DFT results

With r2SCAN meta-GGA, we obtain for monoclinic Zr₂CuAs (zirconium copper arsenide) (P2₁/m) a plasma frequency ω_p of 3.60 eV, an rms band velocity at the Fermi level of 3.69 ×10⁵ m/s, a ρ·λ of 14.8 ×10⁻¹⁶ Ω m², a smallest principal plasma frequency of 2.40 eV, a ħω_p (max) of 4.93 eV and a resistivity × MFP along the best axis of 7.81 ×10⁻¹⁶ Ω m².
With r2SCAN meta-GGA, we obtain for Fe2RhPt4Cu (P4mm) a plasma frequency ω_p of 5.98 eV, an rms band velocity at the Fermi level of 5.89 ×10⁵ m/s, a ρ·λ of 9.10 ×10⁻¹⁶ Ω m², a smallest principal plasma frequency of 4.38 eV, a ħω_p (max) of 6.64 eV and a resistivity × MFP along the best axis of 7.08 ×10⁻¹⁶ Ω m².
With r²SCAN+rVV10, we obtain for Ba3YTe4 (P2/c) a plasma frequency ω_p of 2.69 eV, an rms band velocity at the Fermi level of 5.75 ×10⁵ m/s, a ρ·λ of 40.0 ×10⁻¹⁶ Ω m², a smallest principal plasma frequency of 2.56 eV, a ħω_p (max) of 2.87 eV and a resistivity × MFP along the best axis of 35.7 ×10⁻¹⁶ Ω m².
Calculations on Mg6AuGa2 (Immm) with r2SCAN meta-GGA yield a plasma frequency ω_p of 4.62 eV, an rms band velocity at the Fermi level of 6.59 ×10⁵ m/s, a ρ·λ of 16.8 ×10⁻¹⁶ Ω m², a smallest principal plasma frequency of 4.28 eV, a ħω_p (max) of 5.08 eV and a resistivity × MFP along the best axis of 13.9 ×10⁻¹⁶ Ω m².
With r2SCAN meta-GGA, we obtain for hexagonal YNi₆Ge₄ (yttrium nickel germanide) (P6̄m2) a plasma frequency ω_p of 3.05 eV, an rms band velocity at the Fermi level of 2.83 ×10⁵ m/s, a ρ·λ of 17.9 ×10⁻¹⁶ Ω m², a smallest principal plasma frequency of 2.83 eV, a ħω_p (max) of 3.44 eV and a resistivity × MFP along the best axis of 13.4 ×10⁻¹⁶ Ω m².
With r2SCAN meta-GGA, we obtain for Mn5Pd6Zn (Immm) a plasma frequency ω_p of 2.58 eV, an rms band velocity at the Fermi level of 5.39 ×10⁵ m/s, a ρ·λ of 42.5 ×10⁻¹⁶ Ω m², a smallest principal plasma frequency of 2.36 eV, a ħω_p (max) of 2.95 eV and a resistivity × MFP along the best axis of 32.4 ×10⁻¹⁶ Ω m².
Calculations on tetragonal CaCu₂Ge₂ (calcium copper germanide) (P4/nmm) with r2SCAN meta-GGA yield a plasma frequency ω_p of 5.94 eV, an rms band velocity at the Fermi level of 8.15 ×10⁵ m/s, a ρ·λ of 11.7 ×10⁻¹⁶ Ω m², a smallest principal plasma frequency of 5.33 eV, a ħω_p (max) of 6.23 eV and a resistivity × MFP along the best axis of 10.5 ×10⁻¹⁶ Ω m².
With r2SCAN meta-GGA, we obtain for Ca2Ni3CuGe4 (P-4m2) a plasma frequency ω_p of 5.04 eV, an rms band velocity at the Fermi level of 5.84 ×10⁵ m/s, a ρ·λ of 11.9 ×10⁻¹⁶ Ω m², a smallest principal plasma frequency of 4.06 eV, a ħω_p (max) of 5.46 eV and a resistivity × MFP along the best axis of 9.67 ×10⁻¹⁶ Ω m².
With r2SCAN meta-GGA, we obtain for tetragonal Ti-Cu-Ga compound TiCuGa₂ (P4/mmm) a plasma frequency ω_p of 4.82 eV, an rms band velocity at the Fermi level of 5.74 ×10⁵ m/s, a ρ·λ of 13.4 ×10⁻¹⁶ Ω m², a smallest principal plasma frequency of 4.54 eV, a ħω_p (max) of 5.32 eV and a resistivity × MFP along the best axis of 10.4 ×10⁻¹⁶ Ω m².
With r2SCAN meta-GGA, we obtain for orthorhombic Sc-Mg-Cu compound Sc₆MgCu₅ (Cmmm) a plasma frequency ω_p of 4.02 eV, an rms band velocity at the Fermi level of 4.02 ×10⁵ m/s, a ρ·λ of 12.8 ×10⁻¹⁶ Ω m², a smallest principal plasma frequency of 3.92 eV, a ħω_p (max) of 4.09 eV and a resistivity × MFP along the best axis of 12.1 ×10⁻¹⁶ Ω m².
With r2SCAN meta-GGA, we obtain for monoclinic Y-Pd-Cu compound Y₂Pd₂Cu (C2/m) a plasma frequency ω_p of 3.55 eV, an rms band velocity at the Fermi level of 4.42 ×10⁵ m/s, a ρ·λ of 18.7 ×10⁻¹⁶ Ω m², a smallest principal plasma frequency of 3.10 eV, a ħω_p (max) of 3.80 eV and a resistivity × MFP along the best axis of 16.0 ×10⁻¹⁶ Ω m².
With r2SCAN meta-GGA, we obtain for monoclinic Y-Zn-In compound Y₈Zn₂In (C2/m) a plasma frequency ω_p of 2.04 eV, an rms band velocity at the Fermi level of 2.27 ×10⁵ m/s, a ρ·λ of 29.6 ×10⁻¹⁶ Ω m², a smallest principal plasma frequency of 1.54 eV, a ħω_p (max) of 2.48 eV and a resistivity × MFP along the best axis of 21.0 ×10⁻¹⁶ Ω m².
Calculations on tetragonal Hf-V-Bi compound Hf₄VBi₂ (I4/mcm) with r2SCAN meta-GGA yield a plasma frequency ω_p of 2.13 eV, an rms band velocity at the Fermi level of 2.26 ×10⁵ m/s, a ρ·λ of 28.8 ×10⁻¹⁶ Ω m², a smallest principal plasma frequency of 1.38 eV, a ħω_p (max) of 3.13 eV and a resistivity × MFP along the best axis of 12.8 ×10⁻¹⁶ Ω m².
Calculations on tetragonal Zr-Cu-Sn compound ZrCuSn₂ (P4/nmm) with r2SCAN meta-GGA yield a plasma frequency ω_p of 4.44 eV, an rms band velocity at the Fermi level of 5.64 ×10⁵ m/s, a ρ·λ of 15.1 ×10⁻¹⁶ Ω m², a smallest principal plasma frequency of 3.59 eV, a ħω_p (max) of 4.80 eV and a resistivity × MFP along the best axis of 13.3 ×10⁻¹⁶ Ω m².
With r2SCAN meta-GGA, we obtain for Na3U2HfN6 (C2/m) a plasma frequency ω_p of 0.34 eV, an rms band velocity at the Fermi level of 0.97 ×10⁵ m/s, a ρ·λ of 411 ×10⁻¹⁶ Ω m², a smallest principal plasma frequency of 0.03 eV, a ħω_p (max) of 0.42 eV and a resistivity × MFP along the best axis of 275 ×10⁻¹⁶ Ω m².
With r2SCAN meta-GGA, we obtain for tetragonal Sr-Pd-Cu-Al compound Sr₂Pd₃CuAl₄ (P4̄m2) a plasma frequency ω_p of 4.95 eV, an rms band velocity at the Fermi level of 6.04 ×10⁵ m/s, a ρ·λ of 12.8 ×10⁻¹⁶ Ω m², a smallest principal plasma frequency of 3.96 eV, a ħω_p (max) of 5.38 eV and a resistivity × MFP along the best axis of 10.4 ×10⁻¹⁶ Ω m².
With r2SCAN meta-GGA, we obtain for tetragonal Mg-Hf-Pd compound MgHf₄Pd₁₅ (P4/mmm) a plasma frequency ω_p of 3.35 eV, an rms band velocity at the Fermi level of 5.99 ×10⁵ m/s, a ρ·λ of 28.6 ×10⁻¹⁶ Ω m², a smallest principal plasma frequency of 2.91 eV, a ħω_p (max) of 3.55 eV and a resistivity × MFP along the best axis of 23.9 ×10⁻¹⁶ Ω m².
With r2SCAN meta-GGA, we obtain for monoclinic HfTi₂Ni₂Pd₂As₄ (Pm) a plasma frequency ω_p of 0.96 eV, an rms band velocity at the Fermi level of 1.95 ×10⁵ m/s, a ρ·λ of 110 ×10⁻¹⁶ Ω m², a smallest principal plasma frequency of 0.77 eV, a ħω_p (max) of 1.06 eV and a resistivity × MFP along the best axis of 84.7 ×10⁻¹⁶ Ω m².
With r2SCAN meta-GGA, we obtain for tetragonal CeNiRuGe₂ (cerium nickel ruthenium germanide) (P4/nmm) a plasma frequency ω_p of 2.60 eV, an rms band velocity at the Fermi level of 2.75 ×10⁵ m/s, a ρ·λ of 22.1 ×10⁻¹⁶ Ω m², a smallest principal plasma frequency of 1.52 eV, a ħω_p (max) of 3.00 eV and a resistivity × MFP along the best axis of 16.8 ×10⁻¹⁶ Ω m².
Calculations on Sc2Pt2Al3Ge (Cm) with r2SCAN meta-GGA yield a plasma frequency ω_p of 3.47 eV, an rms band velocity at the Fermi level of 5.64 ×10⁵ m/s, a ρ·λ of 25.3 ×10⁻¹⁶ Ω m², a smallest principal plasma frequency of 2.32 eV, a ħω_p (max) of 4.27 eV and a resistivity × MFP along the best axis of 17.1 ×10⁻¹⁶ Ω m².
With r2SCAN meta-GGA, we obtain for tetragonal Au-Zn-Al compound Au₁₂Zn₃Al (P4/mmm) a plasma frequency ω_p of 7.47 eV, an rms band velocity at the Fermi level of 10.6 ×10⁵ m/s, a ρ·λ of 9.66 ×10⁻¹⁶ Ω m², a smallest principal plasma frequency of 7.14 eV, a ħω_p (max) of 7.62 eV and a resistivity × MFP along the best axis of 9.28 ×10⁻¹⁶ Ω m².
Calculations on tetragonal Ba-Zn-In-Ga compound Ba₂Zn₃InGa₄ (P4̄m2) with r2SCAN meta-GGA yield a plasma frequency ω_p of 4.88 eV, an rms band velocity at the Fermi level of 7.37 ×10⁵ m/s, a ρ·λ of 16.0 ×10⁻¹⁶ Ω m², a smallest principal plasma frequency of 3.72 eV, a ħω_p (max) of 5.37 eV and a resistivity × MFP along the best axis of 13.1 ×10⁻¹⁶ Ω m².
Calculations on La2Ni2Pd5In (P4/mbm) with r2SCAN meta-GGA yield a plasma frequency ω_p of 2.41 eV, an rms band velocity at the Fermi level of 3.04 ×10⁵ m/s, a ρ·λ of 29.7 ×10⁻¹⁶ Ω m², a smallest principal plasma frequency of 1.82 eV, a ħω_p (max) of 3.29 eV and a resistivity × MFP along the best axis of 17.1 ×10⁻¹⁶ Ω m².
With r2SCAN meta-GGA, we obtain for tetragonal BaMnAgAs₂ (barium manganese silver arsenide) (I4̄m2) a plasma frequency ω_p of 2.93 eV, an rms band velocity at the Fermi level of 5.54 ×10⁵ m/s, a ρ·λ of 32.5 ×10⁻¹⁶ Ω m², a smallest principal plasma frequency of 2.33 eV, a ħω_p (max) of 3.19 eV and a resistivity × MFP along the best axis of 27.8 ×10⁻¹⁶ Ω m².